DFT results

At the r2SCAN+SOC level, a neutral Ta vacancy in Ta6GaSb (Pm-3) (32-atom cell, from the pure elements) (remark: doubtful: it includes the strain energy of another functional's geometry) shows a formation energy of 2.09 eV. At the WC level, a neutral Mg vacancy (site 2 of 2) in Mg3CdF8 (Cmmm) (24-atom cell, from the pure elements) (remark: doubtful: it includes the strain energy of another functional's geometry) shows a formation energy of 12.51 eV. At the DFT-LDA level, the neutral Hᵢ defect in Bi₂Ti₆N (P-3m1) (27-atom simulation cell, with respect to the elemental phases) (remark: doubtful: it includes the strain energy of another functional's geometry) shows a formation energy of -1.28 eV. At the r2SCAN+D3(BJ)-ATM level, a neutral La-on-Sn antisite in La2SnGe2 (P4/mbm) (30-atom cell, from the pure elements) (remark: doubtful: it includes the strain energy of another functional's geometry) shows a formation energy of 0.08 eV. According to r2SCAN meta-GGA, the neutral v_Si defect (next to 4 Ge) in Ge₇Si₅C₂ (R3m) (42-atom simulation cell, with respect to the elemental phases) has a formation energy of 1.51 eV. At the r2SCAN+rVV10 level, the neutral Al_Co defect in AlCoRu (F-43m) (24-atom simulation cell, with respect to the elemental phases) (remark: doubtful: it includes the strain energy of another functional's geometry) shows a formation energy of -1.47 eV. According to MACE-MPA-0 (machine-learned potential), the neutral v_In defect in In₂Li₂STe₃ (C2) (32-atom simulation cell, with respect to the elemental phases) has a formation energy of 2.96 eV. At the r2SCAN meta-GGA level, the neutral v_O defect in Gd₂SrO₄ (Fd-3m) (28-atom simulation cell, with respect to the elemental phases) shows a formation energy of 6.69 eV. At the r2SCAN+rVV10 level, the neutral v_Sc defect in Rh₆MnSc (Pmmm) (32-atom simulation cell, with respect to the elemental phases) (remark: doubtful: it includes the strain energy of another functional's geometry) shows a formation energy of 4.92 eV. At the HSE06 hybrid DFT level, the neutral v_Zn defect in ZnSc₃O (Pm-3m) (40-atom simulation cell, with respect to the elemental phases) (remark: doubtful: it includes the strain energy of another functional's geometry) shows a formation energy of 4.28 eV. According to r2SCAN meta-GGA, a neutral Se-on-Al antisite in InAlSe2 (R3m) (28-atom cell, from the pure elements) has a formation energy of 3.63 eV. At the MACE-MPA-0 (machine-learned potential) level, the neutral v_Ga defect in GaLa₃O (P4/mmm) (25-atom simulation cell, with respect to the elemental phases) (remark: doubtful: it relaxed to a cell whose proportions differ from the given one's by over 8%) shows a formation energy of 1.44 eV.